crystal & system & theory & remark & binding energy relative to 2 separated H interstitials 5.0 Å deep in amorphous SiO2 (positive for binding), with the Fermi level at the a-InGaZnO4 midgap [eV] \\
\hline
V_O + 2 H near the amorphous SiO2/amorphous InGaZnO4 interface, model 2 & 0.5 Å deep in a-InGaZnO4, measured from interface 2 & DFT-HSE06 & one site in one model; the defect moves or rebonds away from this site; a lower structure may be missing; the passivant doesn't stay bonded at the defect; binding against interstitial H probably comes from the glass's unlike sites, not an attraction; a nearby site is lower; a lower state of another sort isn't counted; includes a wider rearrangement of the stack; an unsure charge correction; not checked against measurements & 0.66 \\